## AuPd, (112̄0)-oriented film, ca. 8 Å thick, outermost gold exchanged for silver
DFT (PBEsol) results
vacuum work function: 4.7 eV

## TaNbC2 in C2/m, (100) surface, 15.9 Å film
DFT (PBE) results
vacuum work function: 3.9 eV

## GaMn(001) slab in P2₁3, t_film = 7.1 Å
DFT (PBEsol) results
vacuum work function: 4.4 eV

## GaTi₂(101̄0) slab in P6₃/mmc, t_film = 3.9 Å
DFT (PBEsol) results
vacuum work function: 4.0 eV